compound  space group  theory  static relative permittivity  experiment
cubic BaSnO$_3$  -  r²SCAN  18.3  static permittivity = 18 (298 K, at 2.5 MHz)
Sr$_2$CuO$_2$Br$_2$  I4/mmm, No. 139  PBE0  7.7  -